First-principles data

According to r2SCAN, harmonic, elpasolite Cs₂NaBiF₆ (element: F) has a root-mean-square displacement of F along one axis at 298 K by r2SCAN of 0.171 Å.
At the r2SCAN, harmonic level, potassium lead thorium fluoride (K₃Pb₅ThF₁₇) (Pm, monoclinic) (element: F) shows a root-mean-square displacement of F along one axis at 298 K by r2SCAN of 0.138 Å.